Computed values

| crystal | symmetry | case | method | remark | result |
|---|---|---|---|---|---|
| zirconium disilicide | #63 | Co diffusion via vacancies, on Si's site, paired with a Si vacancy, axes c < a < b | r2SCAN meta-GGA | not checked against measurements; activation energies built on it missed their lab check | migration barrier (along [001]) 2.01 eV; upper bound on the migration barrier (within the (010) plane) 2.29 eV; upper bound on the migration barrier (in all three dimensions) 2.47 eV; top of the highest hop in which the guest moves (above the lowest guest-vacancy pair) 2.01 eV |
| β-Si3N4(0001) with NH2 and NH coverages of 6.0 and 6.0 nm⁻² | - | band of the bend of CH bonded to two C and Ru (mixed with the skeletal bend at CH bonded to two C and Ru; the 4th highest in wavenumber of 4 such; 6 modes per cell) at the reacting site after the step N-H* + Ru(EtCp)(dmpd) → N-Ru(EtCp)* + Hdmpd (dmpd = 2,4-dimethylpentadienyl), A_cell = 1.5 nm² | rev-vdW-DF2 | such values missed their lab check in r2SCAN+rVV10; the product may have lower forms | harmonic wavenumber (intensity-weighted mean) 837 cm-1 |
| amorphous In-Ga-Zn oxide (In:Ga:Zn = 3:2:1) | - | O atom (bonded to 2 Ga and 2 Zn at 1.84 to 2.18 Å), defect-free, quenched sample 7 | r2SCAN meta-GGA | such values missed their lab check; a learned potential made the glass | quadrupole coupling C_Q of ¹⁷O 3.17 MHz; field-gradient asymmetry η 0.81 |
| aqueous conversion of [Ce(C6H4NO2)(H2O)7]²⁺ (capped square antiprismatic, doublet, ligand bound by 1 carboxyl O and 1 ring N) to [Ce(C6H4NO2)(H2O)5]²⁺ (pentagonal bipyramidal, doublet, ligand bound by 1 carboxyl O and 1 ring N) | - | balanced by liquid water; ligand, in any protonation state: picolinate | ωB97M-V/SMD//B3LYP-D4 with no outer waters | not checked against measurements | standard Gibbs energy change at 25 °C 8.2 kJ/mol |
| ruthenium | #225 | uniaxial tension along [111] superimposed on a constant hydrostatic pressure of 4 GPa, other stress components relaxed, stress and strain relative to the hydrostatic state | r2SCAN meta-GGA | past the first instability in r2SCAN | volume change (at 20% tensile strain) 13.5 %; volume change (at 22.5% tensile strain) 15.2 %; volume change (at 25% tensile strain) 16.7 % |
| niobium trialuminide | #139 | Pd diffusion via vacancies, Al-substitutional, in a pair with V_Al, rich limits at Δμi = 0 or zero vacancy formation energy, whichever is reached first, without other compounds | optB86b-vdW on r²SCAN geometries | the same calculation in r2SCAN missed its lab check; diffusion in real samples may be far faster | activation energy of diffusion with equilibrium vacancies (Nb-rich) 3.72 eV; activation energy of diffusion with equilibrium vacancies (Al-rich) 4.28 eV |
| reaction Al(CH3)2* → Al(CH3)* + CH3* on Al-terminated D0₂₃-ZrAl3(110) | - | - | harmonic transition-state theory on r²SCAN+rVV10//rev-vdW-DF2 | the same calculation in rev-vdW-DF2 missed its lab check on barriers | log10 of the forward rate constant in s⁻¹ (200 °C) 12.3; log10 of the forward rate constant in s⁻¹ (300 °C) 12.4; log10 of the forward rate constant in s⁻¹ (400 °C) 12.4; log10 of the backward rate constant in s⁻¹ (300 °C, per site at unit coverages) 10.5 |
| O vacancy with added NH near the interface of amorphous HfO2 on amorphous In2O3 | - | 1.0 Å deep in a-HfO2, measured from interface 1 | HSE06 hybrid DFT | one site in one model; a lower structure may be missing; the passivant doesn't stay bonded at the defect; the defect moves or rebonds away from this site; a nearby site is lower; a lower state of another sort isn't counted; includes a wider rearrangement of the stack; its depth differs with its charge; not checked against measurements | binding energy (positive if bound) relative to a free NH radical (Fermi level at the VBM of amorphous In2O3) 8.87 eV; binding energy (positive if bound) relative to a free NH radical (Fermi level at mid-gap of amorphous In2O3) 4.80 eV |
| YAl3N4 | #8 | Mn_Al, chemically ordered alloy, 2a site, 4 N neighbors, mean bond length 1.95 Å, elemental reservoirs | r²SCAN with HSE06 band edges | not checked against measurements | formation energy with Fermi level in mid gap 2.32 eV; most stable charge with Fermi level in mid gap 0.00 e |
| HCOOH* → HCO* + OH* step on acac-precovered Ir(211) (1.6 acac nm⁻²) | - | 1.82 nm² cell, acac: acetylacetonate | RPBE//rev-vdW-DF2 | the layer has a lower arrangement that the search missed; counts from the reactant's rearranged layer; the top may be too high, as its layer is in a higher form than the reactant's; the search may have missed a lower arrangement of the layer | reverse activation barrier from the separately adsorbed products 1.65 eV |
| otherwise clean InN(10-10) | - | reaction NH2* + H* → NH* + H2(g) (elimination from an adsorbed fragment; the group's H leaves with the other site's H, and its N atom bonds to that site) at two bonded surface atoms (In-NH2 and N-H), 1.61 nm² cell | transition-state theory on HSE06-D3(BJ)//r²SCAN+rVV10 | not checked against measurements; a higher saddle may lie on the way; the surface rearranged as it relaxed | log10 of the rate constant of crossing the barrier in s⁻¹ (400 °C) -16.2; log10 of the rate constant of crossing the barrier in s⁻¹ (550 °C) -10.9; log10 of the rate constant of crossing the barrier in s⁻¹ (700 °C) -7.2 |
| a C dangling bond (backed by three Si) with N in place of the C near the interface of Al2O3 on 4H-SiC(0001) | - | 1.0 Å into the 4H-SiC from interface 2, the C face, (000-1), of 4H-SiC against Al2O3 | HISS | one site in one model; not checked against measurements | passivation reaction energy (negative if exothermic) exchanging atoms with N2 molecules and graphite (Fermi level at mid-gap of 4H-SiC) -3.30 eV |
| N/H anion-codoped Pca21 ZrO2, N on 3.12% and H on 3.12% of the anion sublattice | - | zero stress, Zr32O60N2H2 supercell, homogeneous polarization switching via the tetragonal phase | r²SCAN+rVV10 | - | mean travel of the anions relative to the cations 0.559 Å; effective charge of an anion over its travel -1.91 e |
| bulk AlP (F-43m) in which 3.12% of the aluminum sites are occupied by magnesium (impurity density 7.6×10²⁰ cm⁻³) | - | periodic charge-neutral doping, pristine r2SCAN lattice constants | r2SCAN meta-GGA | the same calculation in HSE06 missed its lab check | change from spin-orbit coupling in the optical effective mass (undoped host with as many holes in rigid bands) 5 % |
| the reaction AlI3* → AlI2* + I* on Al/Sc-terminated Al3Sc(111) precovered with 4.3 N(CH3)2 per nm² | - | 1.16 nm² cell | harmonic transition-state theory on RPBE//rev-vdW-DF2 | an adsorbed state may be short-lived; the layer rearranges into a higher form than its reference, and a lower one may exist; may be too fast, as any rise to the separated fragments isn't counted; the reactant is unbound in this method, so this means little | log10 of the forward rate constant in s⁻¹ (200 °C) 3.1; log10 of the forward rate constant in s⁻¹ (300 °C) 4.9; log10 of the forward rate constant in s⁻¹ (400 °C) 6.1 |
| MoCl4 adsorbed on (112)-oriented, Si-terminated tetragonal MoSi2 after prior adsorption of 19.4 Mo atoms/nm² | - | lateral cell area: 1.24 nm² | optB88-vdW//rev-vdW-DF2 | the same calculation in rev-vdW-DF2 missed its lab check on clean surfaces; an adsorbed state may be short-lived; it may split as it lands | adsorption energy (negative if bound) -7.45 eV |
| bare (0001) surface of α-Al2O3 | - | F atom (in F3S; bonded to S; F-S 1.56 Å; one of 2 alike) of reacted SF4 (split into F3S (on O) and F (on Al)), adsorbate coverage of 0.73 per nm² | r²SCAN on r²SCAN+rVV10 geometries | other products may be lower; less sure, as electrons probably drifted into a level that the hole pulls down | Bader charge of F (with the core hole, counting its charge) 0.03 e; adsorbate's gain of Bader electrons with the core hole (which overstates the charge transfer) 0.27 |
| reaction of 5 Mo(CO)6(g) with 3 SiH3CH3(g) to give Mo5Si3(s), 30 CO(g), 3 H2(g) and 3 CH4(g) | - | - | ωB97M-V with measured sublimation enthalpies and rev-vdW-DF2's formation energy of the solid | this method missed its lab check | reaction enthalpy at 298 K 6.73 eV |
| formation of 2 NH2* from N2H4* on Mo(110) at a precoverage of 2.7 N(CH3)2 nm⁻² | - | lateral cell area: 1.12 nm² | harmonic transition-state theory on RPBE//rev-vdW-DF2 | any barrier to entering the layer is left out | log10 of the reaction probability per collision from the gas (300 °C, if the layer doesn't block it) -1.2 |
| bulk ZnTe (F-43m) in which 1.56% of the tellurium sites are occupied by nitrogen (impurity density 2.8×10²⁰ cm⁻³) | - | neutral dopants in a periodic supercell, lattice constants fixed at the undoped r2SCAN+rVV10 values, without SOC | LAK on r²SCAN geometries | not checked against measurements | Fermi level below the valence band edge (undoped host with as many holes in jellium) 0.102 eV |
| Se-doped GaP (F-43m, 6.25% of P sites substituted, 1.5×10²¹ cm⁻³) | - | periodically repeated neutral dopants, lattice constants fixed at the undoped r2SCAN values, no SOC | r2SCAN meta-GGA | not checked against measurements | dopant scattering potential for electrons (rms matrix element times cell volume, between states 1.15 Å⁻¹ apart and 0.03 eV from the band edge) 85 eV Å³ |
| gaseous AlMe2(iPr-amd) | - | name: (N,N'-diisopropylacetamidinato)dimethylaluminium | binary-encounter-Bethe (BEB) theory on G0W0 levels//ωB97X-D3(BJ) | this method missed its lab check | peak total electron-impact ionization cross section 36.9 Å² |
| protonolysis reaction Ti(OH)2Br2(g) + H2O(g) → Ti(OH)3Br(g) + HBr(g) | - | - | r²SCAN-D4//ωB97X-D3(BJ) | the same calculation in ωB97M-V missed its lab check on activation energies; the saddle lies below the separated products | activation enthalpy at 298 K (from separated reactants, singlet path) 7.8 kJ/mol |
| gaseous W(CO)5(py) | - | name: pentacarbonyl(pyridine)tungsten | G0W0@ωB97X-D3(BJ)//ωB97X-D3(BJ) | not checked against measurements | binding energy of occupied level 19 (counted from the highest, with levels of like energy grouped) 17.2 eV; binding energy of occupied level 20 (counted from the highest, with levels of like energy grouped) 17.5 eV; binding energy of occupied level 21 (counted from the highest, with levels of like energy grouped) 18.2 eV; binding energy of occupied level 22 (counted from the highest, with levels of like energy grouped) 18.6 eV; binding energy of occupied level 23 (counted from the highest, with levels of like energy grouped) 18.9 eV; binding energy of occupied level 24 (counted from the highest, with levels of like energy grouped) 21.5 eV |
| dimer-reconstructed diamond(100)-(2×1) capped with one H per dimer atom | - | etch step (*C)2(*CH)CH + HF(g) → (*C)2(*CH)CF + H2(g) (HF replacing H), 1.01 nm² slab model | rev-vdW-DF2//r²SCAN+rVV10 | r2SCAN+rVV10 missed its lab check on barriers | activation barrier (from the adsorbed state) 3.66 eV; transition-state energy (relative to the separated reactants) 3.53 eV; reverse barrier (from the adsorbed products) 2.97 eV; overall barrier (largest rise from any state to a later one, desorption included) 3.66 eV |
| Cu monomer on Re(0001) | - | - | transition-state theory on RPBE with r²SCAN+rVV10's prefactor | the same calculation in r2SCAN+rVV10 missed its lab check on barriers; only a scale, as the barrier is under 3 kT | rate per path of hopping in the easiest direction (400 °C) 1.4e+11 s⁻¹ |
| (Na, Al) co-doped layered hexagonal ZnO with 8.33% Na and 8.33% Al on the cation sites, layers held flat | - | σ = 0, single SQS configuration, Zn40Na4Al4O48 | r²SCAN+rVV10 | - | mean Bader charge of Zn 1.31 e; mean Bader charge of Na 0.85 e; mean Bader charge of Al 2.58 e; mean Bader charge of O -1.37 e |
| clean Ge(111)-(2×2) adatom reconstruction | - | reaction PH2C(CH3)3(g) → PH2* + C(CH3)3* (dissociative adsorption; PH2 goes to the Ge rest atom and C(CH3)3 to the Ge adatom) at an adatom and the nearest rest atom (bare Ge and bare Ge), lateral cell area of 1.66 nm² | RPBE//r²SCAN+rVV10 | not checked against measurements; other bonds change too | reaction energy (from the separated reactants to the product) -0.12 eV |
| low-cristobalite SiO2 (101) facet carrying trimethylsilyloxy groups at 2.4/nm² and OH at 2.4/nm² | - | O atom (in O2S; bonded to S, and to Si of the surface) of reacted SO2 (turned into CH3O2S (with CH3 from the slab, on Si)), adsorbate coverage of 0.61 per nm² | PBEsol ΔSCF on r²SCAN+rVV10 geometries | its lab check passed, but had no case like this; one of several forms of this termination; other products may be lower | core-level O 1s binding energy (from the vacuum level of the adsorbate-free surface, calibrated to one measured line) 537.01 eV; core-level O 1s binding-energy shift (relative to the substrate's own line) -0.21 eV |
| amorphous In-Zn oxide (In:Zn = 5:1) | - | Zn atom (bonded to 4 O; 3.17 Å from the defect) at interstitial H (charge +1; as a hydroxyl; nearest metals Zn at 2.5 Å, In at 2.6 Å, In at 2.6 Å, In at 3.0 Å and Zn at 3.2 Å) | r2SCAN meta-GGA | not checked against measurements; a learned potential made the glass; without the cell's charged background, about 0.2 eV higher per unit of positive charge; with the core hole its sign may differ | initial-state Zn 1s binding-energy shift (relative to its element's mean in the defect-free film) -0.07 eV; initial-state Zn 1s binding-energy shift (relative to the same atom without the defect) 0.06 eV |
| pristine (001) facet of m-HfO2 | - | surface Hf atom (bonded to 5 O, and to Cl of the adsorbate; 0.9 Å below the adsorbate-free surface's top heavy atom; one of 2 alike) beside intact adsorbed SiCl4, adsorbate coverage of 0.95 per nm² | r²SCAN ΔSCF on r²SCAN+rVV10 geometries | its lab check passed, but had no case like this; the surface is metastable, as it has a lower form; at best metastable, as a reacted form is lower; less sure for a transition metal in a compound | core-level Hf 4f7/2 binding-energy shift (relative to the substrate's own line) 0.13 eV; initial-state part of the Hf 4f7/2 shift (relative to the substrate's own line) 0.06 eV; final-state (screening) part of the Hf 4f7/2 shift (relative to the substrate's own line) 0.07 eV |
| amorphous indium gallium zinc oxide with an atomic ratio of In:Ga:Zn = 10:1:1 | - | In atom (bonded to 5 O; 2.76 Å from the defect) at interstitial H (charge -1; as H on metal; nearest metals In at 1.8 Å, Zn at 2.2 Å, In at 2.8 Å, In at 3.2 Å and In at 3.2 Å) | LAK on r²SCAN geometries | such values missed their lab check, which had only other elements; a learned potential made the glass; usually not the lowest form at this charge; includes a lasting rearrangement of the glass; the sign means little, as η is near 1 | quadrupole coupling C_Q of ¹¹⁵In 276 MHz |